Calculated properties

ligand redistribution RhCl(CO)2(g) + SiF4(g) → RhF(CO)2(g) + SiClF3(g) by PBE0-D3(BJ)//ωB97X-D3(BJ) (remark: not checked against measurements) → 298 K enthalpy of the transition structure for elementary step 1 of 2 on the singlet PES relative to infinitely separated reactants -2.6 kJ mol⁻¹
the gas-phase protolysis MoCp2Cl2 + N2H4 → Mo(NH2NH)Cp2Cl + HCl by r²SCAN-D4//ωB97X-D3(BJ) (remark: the same calculation in ωB97M-V missed its lab check on activation energies) → 298 K enthalpy of the transition structure for elementary step 2 of 2 on the singlet PES relative to infinitely separated reactants 31.0 kJ mol⁻¹
gas-phase reaction of Ir(hfac)(CO)2 with N2H4 giving Ir(NH2NH)(CO)2 and hexafluoroacetylacetone (enol form), Hhfac: hexafluoroacetylacetone (enol), hfac: hexafluoroacetylacetonate by PW6B95-D3(BJ)//ωB97X-D3(BJ) (remark: the same calculation in ωB97M-V missed its lab check on activation energies) → 298 K enthalpy of the transition structure for elementary step 2 of 2 on the singlet PES relative to infinitely separated reactants 26.0 kJ mol⁻¹
gas-phase oxidative addition of CH4 to Ir(Me-amd)(CO) to give IrH(Me-amd)(CH3)(CO), Me-amd: N,N'-dimethylacetamidinate by ωB97M-V//ωB97X-D3(BJ) (remark: this method missed its lab check on activation energies) → 298 K enthalpy of the transition structure for elementary step 2 of 2 on the singlet PES relative to infinitely separated reactants -67.2 kJ mol⁻¹
gas-phase reaction RuCp2 + Si(OCH3)(OSiH3)3 → Ru(CH3O)Cp + Si(OSiH3)3(cyclo[CHCHCHCHCH]), second reactant: a molecular model of a methoxy group; surface modeled: silica by ωB97M-V//ωB97X-D3(BJ) (remark: not checked against measurements; another of the model's groups binds in the highest saddle, which may lie too low; a lower saddle may exist) → 298 K enthalpy of the transition structure for elementary step 1 of 2 on the singlet PES relative to infinitely separated reactants 224.0 kJ mol⁻¹
the gas-phase ligand exchange NbH3Cp2 + AlCl3 → NbH3CpCl + AlCpCl2 by PBE0-D3(BJ)//ωB97X-D3(BJ) (remark: not checked against measurements) → 298 K enthalpy of the transition structure for elementary step 2 of 2 on the singlet PES relative to infinitely separated reactants 44.8 kJ mol⁻¹
ligand redistribution InCl3(g) + BBr3(g) → InBrCl2(g) + BBr2Cl(g) by PBE0-D3(BJ)//ωB97X-D3(BJ) (remark: not checked against measurements) → 298 K enthalpy of the transition structure for elementary step 2 of 2 on the singlet PES relative to infinitely separated reactants -40.3 kJ mol⁻¹
the gas-phase reaction Ru(C2H5)Cp(CO)2 + Si(OH)2(OSiH3)2 → Ru(OSi(OH)(OSiH3)2)Cp(CO)2 + C2H6, second reactant: a molecular model of a geminal silanol; surface modeled: silica by PBE0-D3(BJ)//ωB97X-D3(BJ) (remark: not checked against measurements; DFT didn't confirm the whole path) → 298 K enthalpy of the transition structure for elementary step 1 of 2 on the singlet PES relative to infinitely separated reactants 117.7 kJ mol⁻¹
gas-phase protolysis Pt(MeCp)(CH3)2I + HI → Pt(MeCp)(CH3)I2 + CH4 by PW6B95-D3(BJ)//ωB97X-D3(BJ) (remark: the same calculation in ωB97M-V missed its lab check on activation energies; a run didn't converge) → 298 K enthalpy of the transition structure for elementary step 1 of 2 on the singlet PES relative to infinitely separated reactants 91.2 kJ mol⁻¹
ligand redistribution ZrCl4(g) + SiF4(g) → ZrCl3F(g) + SiClF3(g) by ωB97M-V//ωB97X-D3(BJ) (remark: not checked against measurements; part of the path wasn't followed, so the barrier may be higher) → H(TS) − ΣH(isolated reactants) at 298 K for the singlet path 61.6 kJ mol⁻¹
the gas-phase ligand exchange SnCl2 + BBr3 → SnBrCl + BBr2Cl by r²SCAN-D4//ωB97X-D3(BJ) (remark: not checked against measurements) → 298 K enthalpy of the transition structure for elementary step 2 of 2 on the singlet PES relative to infinitely separated reactants -29.3 kJ mol⁻¹
formation of NiH(PH2)(CO)3 from Ni(CO)3 and PH3 by gas-phase oxidative addition by ωB97M-V//ωB97X-D3(BJ) (remark: this method missed its lab check on activation energies; a far lower saddle may exist) → 298 K enthalpy of the transition structure for elementary step 2 of 2 on the singlet PES relative to infinitely separated reactants 117.4 kJ mol⁻¹
insertion channel of the gas-phase GeH2 + AlCl3 reaction leading to Al(GeH2Cl)Cl2 by r²SCAN-D4//ωB97X-D3(BJ) (remark: the same calculation in ωB97M-V missed its lab check on activation energies) → 298 K enthalpy of the transition structure for elementary step 2 of 2 on the singlet PES relative to infinitely separated reactants -118.5 kJ mol⁻¹
gas-phase oxidative addition RhCp + H2S → RhHCp(SH) by ωB97M-V//ωB97X-D3(BJ) (remark: this method missed its lab check on activation energies; part of the path wasn't followed, so the barrier may be higher) → enthalpy of activation at 298 K from the separated reactants, triplet pathway -77.6 kJ mol⁻¹
gas-phase silylation Ir(EtCp)(CO)2 + SiH4 → Ir(SiH3)(CO)2 + EtCpH, EtCpH: 1-ethylcyclopentadiene by PW6B95-D3(BJ)//ωB97X-D3(BJ) (remark: not checked against measurements) → 298 K enthalpy of the transition structure for elementary step 1 of 2 on the singlet PES relative to infinitely separated reactants 118.2 kJ mol⁻¹
gas-phase insertion MoHCp(CO)3 + SiH2 → Mo(SiH3)Cp(CO)3 by PW6B95-D3(BJ)//ωB97X-D3(BJ) (remark: the same calculation in ωB97M-V missed its lab check on activation energies; a lower saddle may exist; one step's saddle wasn't found in DFT) → 298 K enthalpy of the transition structure for elementary step 2 of 2 on the singlet PES relative to infinitely separated reactants -88.8 kJ mol⁻¹
gas-phase protolysis Pt(MeCp)(CH3)Cl2 + HCl → Pt(MeCp)Cl3 + CH4 by PW6B95-D3(BJ)//ωB97X-D3(BJ) (remark: the same calculation in ωB97M-V missed its lab check on activation energies) → 298 K enthalpy of the transition structure for elementary step 1 of 2 on the singlet PES relative to infinitely separated reactants 154.0 kJ mol⁻¹
ligand redistribution HfI4(g) + TiCl4(g) → HfClI3(g) + TiCl3I(g) by ωB97M-V//ωB97X-D3(BJ) (remark: not checked against measurements; a lower saddle may exist) → 298 K enthalpy of the transition structure for elementary step 1 of 2 on the singlet PES relative to infinitely separated reactants -11.9 kJ mol⁻¹
the gas-phase ligand exchange IrF6 + Ga(CH3)3 → Ir(CH3)F5 + Ga(CH3)2F by PW6B95-D3(BJ)//ωB97X-D3(BJ) (remark: not checked against measurements; DFT didn't confirm the whole path; strong spin-orbit coupling is left out) → enthalpy of TS 2 of 2 at 298 K relative to the separated reactants, quartet surface -111.4 kJ mol⁻¹
gas-phase ligand exchange W((CH3)3CN)2(N(CH3)2)2 + AlH3 → WH((CH3)3CN)2(N(CH3)2) + AlH2(N(CH3)2) by r²SCAN-D4//ωB97X-D3(BJ) (ωB97X-V for some structures) (remark: not checked against measurements) → 298 K enthalpy of the transition structure for elementary step 2 of 2 on the singlet PES relative to infinitely separated reactants -103.6 kJ mol⁻¹
insertion channel of the gas-phase GeH2 + AlF3 reaction leading to Al(GeH2F)F2 by PBE0-D3(BJ)//ωB97X-D3(BJ) (remark: the same calculation in ωB97M-V missed its lab check on activation energies) → 298 K enthalpy of the transition structure for elementary step 2 of 2 on the singlet PES relative to infinitely separated reactants -66.4 kJ mol⁻¹
ligand redistribution B(CH2CH3)2(CH3)(g) + Zn(C2H5)2(g) → B(CH2CH3)3(g) + Zn(C2H5)(CH3)(g) by PBE0-D3(BJ)//ωB97X-D3(BJ) (remark: not checked against measurements) → 298 K enthalpy of the transition structure for elementary step 1 of 2 on the singlet PES relative to infinitely separated reactants 10.4 kJ mol⁻¹
gas-phase reaction Hf(N(CH3)2)3Cp + Si(NH2)4 → Hf(N(CH3)2)2(NH2)Cp + Si(NH2)3(N(CH3)2), second reactant: a molecular model of an amino group; surface modeled: silicon nitride by PBE0-D3(BJ)//ωB97X-D3(BJ) (remark: not checked against measurements; DFT didn't confirm the whole path) → 298 K enthalpy of the transition structure for elementary step 1 of 2 on the singlet PES relative to infinitely separated reactants 0.0 kJ mol⁻¹
the gas-phase reaction RuCp2 + Si(NH2)(OSiH3)3 → Ru(NH2)Cp + Si(OSiH3)3(cyclo[CHCHCHCHCH]), second reactant: a molecular model of an amino group on oxide; surface modeled: silicon oxynitride by ωB97M-V//ωB97X-D3(BJ) (remark: not checked against measurements; another of the model's groups binds in the highest saddle, which may lie too low) → 298 K enthalpy of the transition structure for elementary step 2 of 2 on the singlet PES relative to infinitely separated reactants 246.7 kJ mol⁻¹
the gas-phase ligand exchange PtF6 + SiH2Cl2 → PtClF5 + SiH2ClF by PW6B95-D3(BJ)//ωB97X-D3(BJ) (remark: not checked against measurements; a lower saddle may exist; strong spin-orbit coupling is left out) → enthalpy change from the isolated reactants to the transition state of step 2 of 2 on the S = 1 surface at 298 K -51.5 kJ mol⁻¹
ligand redistribution NbI5(g) + BCl3(g) → NbClI4(g) + BCl2I(g) by r²SCAN-D4//ωB97X-D3(BJ) (remark: not checked against measurements) → 298 K enthalpy of the transition structure for elementary step 2 of 2 on the singlet PES relative to infinitely separated reactants 29.1 kJ mol⁻¹
ligand redistribution W(CH3)3F3(g) + Al(CH3)3(g) → W(CH3)4F2(g) + Al(CH3)2F(g) by PBE0-D3(BJ)//ωB97X-D3(BJ) (remark: not checked against measurements) → 298 K enthalpy of the transition structure for elementary step 1 of 2 on the singlet PES relative to infinitely separated reactants -43.0 kJ mol⁻¹
the gas-phase ligand exchange MoHCp(CO)3 + AlCl3 → MoHCl(CO)3 + AlCpCl2 by PW6B95-D3(BJ)//ωB97X-D3(BJ) (remark: not checked against measurements) → 298 K enthalpy of the transition structure for elementary step 1 of 2 on the singlet PES relative to infinitely separated reactants 62.9 kJ mol⁻¹
gas-phase protolysis Co(EtCp)2 + HI → Co(EtCp)I + EtCpH, EtCpH: 1-ethylcyclopentadiene by PW6B95-D3(BJ)//ωB97X-D3(BJ) (remark: the same calculation in ωB97M-V missed its lab check on activation energies) → enthalpy of TS 1 of 2 at 298 K relative to the separated reactants, doublet surface 37.9 kJ mol⁻¹
gas-phase exchange Pt(CH3)2(cod) + SiH(CH3)3 = PtH(CH3)(cod) + Si(CH3)4, cod: 1,5-cyclooctadiene by r²SCAN-D4//ωB97X-D3(BJ) (remark: not checked against measurements; part of the path wasn't followed, so the barrier may be higher) → 298 K enthalpy of the transition structure for elementary step 1 of 2 on the singlet PES relative to infinitely separated reactants 65.0 kJ mol⁻¹
the gas-phase protolysis RhF6 + HCOOH → Rh(HCOO)F5 + HF by ωB97M-V//ωB97X-D3(BJ) (remark: this method missed its lab check on activation energies) → enthalpy of TS 1 of 3 at 298 K relative to the separated reactants, quartet surface 68.9 kJ mol⁻¹
gas-phase reaction between Ir(acac)(CO)2 and AlH(CH3)2 that forms IrH(CO)2 and Al(acac)(CH3)2, acac: acetylacetonate by PBE0-D3(BJ)//ωB97X-D3(BJ) (remark: not checked against measurements; a lower saddle may exist) → 298 K enthalpy of the transition structure for elementary step 2 of 2 on the singlet PES relative to infinitely separated reactants -129.8 kJ mol⁻¹